{"formula": "monoclinic ZrO2", "case": "La–Ta defect pair (La_Zr–Ta_Zr), charge +1, spin 1/2, about C1 symmetry, nucleus: Zr with 7 O at 2.01 to 2.71 Å, 2.71 Å from the atom with the most spin", "xc": "PBEsol on HSE06 geometries", "remark": "not checked against measurements; a lower, rearranged state exists; the sign means little, as η is near 1", "quadrupole interaction constant eQV_zz/h for zirconium-91 [MHz]": -25.4}